Computed values

PtCu(100) (No. 12), 6.6 Å film; GGA-PBEsol; calculated band gap: 0.00 eV
Ba2ZrSnO6 (No. 123), Bi replacing Zr (BiZr), 1 in 4; LAK (remark: doubtful: it includes the strain energy of another functional's geometry); substitution energy: 9.16 eV
WMoTe4 (No. 6), two-dimensional structure, 2 layers; optB88-vdW; work function Φ: 4.68 eV
GeSiO4 (No. 31); GGA-PBE (remark: doubtful: it includes the strain energy of another functional's geometry); heat of formation: -2.08 eV per atom